{"formula": "hexagonal CaMg6Y2", "sg": "P6/mmm", "xc": "optB88-vdW", "D(E) averaged from about 0.2 eV below to about 0.2 eV above EF [states/eV per atom]": 0.831}
{"formula": "rhombohedral Ca4S3(10-11) surface", "sg": "R-3m", "case": "t_film = 3.4 Å", "xc": "DFT-HSE06", "D(E) averaged from about 0.2 eV below to about 0.2 eV above EF [states/eV per atom]": 0.333}
{"formula": "tetragonal Ni3In", "sg": "I4/mmm", "xc": "DFT-HSE06", "remark": "doubtful: the average over energy may be far from the value at the Fermi level itself, and can even change the other way", "D(E) averaged from about 0.2 eV below to about 0.2 eV above EF [states/eV per atom]": 0.507}
{"formula": "trigonal U2AsN2", "sg": "P-3m1", "xc": "DFT (LDA)", "D(E) averaged from about 0.2 eV below to about 0.2 eV above EF [states/eV per atom]": 1.878, "spin polarization ratio near the Fermi energy [%]": 27.86, "largest on-site spin moment [μ_B]": 0.428, "observed": "ordered moment 1.3 μB (for U, 4.2 K)"}
{"formula": "rhombohedral Sc2AsSe(11-20) surface", "sg": "R-3m", "case": "t_film = 7.6 Å", "xc": "HISS", "D(E) averaged from about 0.2 eV below to about 0.2 eV above EF [states/eV per atom]": 0.503}
{"formula": "tetragonal Pt3Cu2", "sg": "P4/m", "xc": "DFT-PBEsol", "D(E) averaged from about 0.2 eV below to about 0.2 eV above EF [states/eV per atom]": 1.042, "Hill-averaged shear modulus GH [GPa]": 66.65, "Young's modulus (Voigt–Reuss–Hill average) [GPa]": 182.9, "single-crystal elastic constant C11 [GPa]": 321.3, "single-crystal elastic constant C12 [GPa]": 202.6, "single-crystal elastic constant C13 [GPa]": 210.1}
{"formula": "hexagonal ZrNiCuAl(11-20) surface", "sg": "P-6m2", "case": "t_film = 10.3 Å", "xc": "optPBE-vdW", "D(E) averaged from about 0.2 eV below to about 0.2 eV above EF [states/eV per atom]": 0.762}
{"formula": "tetragonal MoNiCu2(110) surface", "sg": "P4mm", "case": "t_film = 3.7 Å", "xc": "DFT-r2SCAN", "D(E) averaged from about 0.2 eV below to about 0.2 eV above EF [states/eV per atom]": 0.617}
{"formula": "rhombohedral Mo4C3", "sg": "R3m", "xc": "DFT-r2SCAN", "D(E) averaged from about 0.2 eV below to about 0.2 eV above EF [states/eV per atom]": 0.509}
{"formula": "Ni2AuCu8", "sg": "C2/m", "case": "(001) surface, 16.5 Å film", "xc": "DFT-HSE06", "D(E) averaged from about 0.2 eV below to about 0.2 eV above EF [states/eV per atom]": 0.279}
{"formula": "Heusler HfPd2Sn", "sg": "Fm-3m", "case": "(110) surface, 6.9 Å film", "xc": "DFT-HSE06", "D(E) averaged from about 0.2 eV below to about 0.2 eV above EF [states/eV per atom]": 0.531}
{"formula": "monoclinic Ba3AuAg3(100) surface", "sg": "C2/m", "case": "t_film = 11.2 Å", "xc": "DFT-r2SCAN", "D(E) averaged from about 0.2 eV below to about 0.2 eV above EF [states/eV per atom]": 0.603}
{"formula": "orthorhombic MgY3Ir2RhZn2", "sg": "Amm2", "xc": "SG4", "D(E) averaged from about 0.2 eV below to about 0.2 eV above EF [states/eV per atom]": 0.530}
{"formula": "MnPt3Cu", "sg": "Cmcm", "case": "(110) surface, 7.6 Å film", "xc": "DFT-r2SCAN", "remark": "not the ground state", "D(E) averaged from about 0.2 eV below to about 0.2 eV above EF [states/eV per atom]": 0.627, "spin polarization ratio near the Fermi energy [%]": 9.88, "largest on-site spin moment [μ_B]": 4.331}
{"formula": "tetragonal SrY4In5(110) surface", "sg": "P4/mmm", "case": "t_film = 5.3 Å", "xc": "DFT-HSE06", "remark": "doubtful", "D(E) averaged from about 0.2 eV below to about 0.2 eV above EF [states/eV per atom]": 0.533}
{"formula": "tetragonal Ir3Ga2Al(110) surface", "sg": "P4/mmm", "case": "t_film = 8.5 Å", "xc": "HSEsol", "remark": "doubtful", "D(E) averaged from about 0.2 eV below to about 0.2 eV above EF [states/eV per atom]": 0.353}